Within SevenNet-0 (machine-learned potential), Sr<sub>2</sub>CaZn in P4mm is found to have a lowest Γ-point phonon frequency excluding acoustic modes (imaginary reported as negative) of 47.35 1/cm. Sc<sub>2</sub>InAlN<sub>4</sub> in Pm (uniaxial strain ε = -2% along [010]) was studied in r2SCAN meta-GGA, where its static k value equals 11.9. RbInSbH in P3m1 was studied in SevenNet-0+D3(BJ) (machine-learned potential), where its C<sub>44</sub> equals 7.73 GPa, its Voigt-Reuss-Hill Poisson ratio ν<sub>VRH</sub> equals 0.314, its aggregate compressional wave velocity V<sub>P</sub> equals 2.368 km s⁻¹, its transverse acoustic velocity v<sub>T</sub> in polycrystalline form equals 1.234 km s⁻¹ and its Debye temperature from elastic constants equals 132.3 K. L12 AgCu<sub>3</sub> in Pm-3m was studied in DFT-LDA, where its lowest Γ-point phonon frequency excluding acoustic modes (imaginary reported as negative) equals 135.4 1/cm. trigonal yttrium oxysulfide was studied in vdW-DF-cx, where its E<sub>f</sub> equals -3.51 eV per atom. Ir<sub>2</sub>SnPb<sub>3</sub> in Pn-3m ([001]–[110] shear strain: +3%) was studied in DFT (PBEsol), where its lowest Γ-point phonon frequency excluding acoustic modes (imaginary reported as negative) equals 46.53 1/cm. Within DFT (PBEsol), monoclinic PbSiS2Se2 in C2, no. 5 is found to have a volume of 27.0 Å³ per atom. Within LC-ωPBE, In<sub>6</sub>NP<sub>2</sub>As<sub>3</sub> in P3m1 (biaxially strained by +1% in the (0001) plane) is found to have a calculated bandgap of 3.93 eV. TaVSn<sub>2</sub> in I4mm was studied in HSE06 hybrid DFT, where its calculated bandgap equals 0.00 eV. CsLi<sub>2</sub>Cl<sub>2</sub>I in P2<sub>1</sub>/m was studied in vdW-DF-cx, where its E<sub>f</sub> equals -1.99 eV per atom. Within r2SCAN meta-GGA, Ba2AlNbO6 in Fm-3m (+1.2% uniaxial strain along [111]) is found to have a lowest Γ-point phonon frequency excluding acoustic modes (imaginary reported as negative) of 134.0 1/cm, an orientationally averaged electronic relative permittivity ε<sub>r</sub>,∞ of 4.529, a directionally averaged long-wavelength refractive index of 2.128 and an extraordinary minus ordinary refractive index of 0.005. Li<sub>2</sub>NaAuO in P4/mmm was studied in SevenNet-l3i5+D3(BJ) (machine-learned potential) (remark: without LO-TO splitting), where its highest-frequency Γ mode without LO–TO splitting equals 517 1/cm.